{"compound": "Hg3Mg2Si4Sr2Zn", "space_group": "P1, triclinic", "method": "PBEsol", "formation energy from the elements [eV atom⁻¹]": -0.24}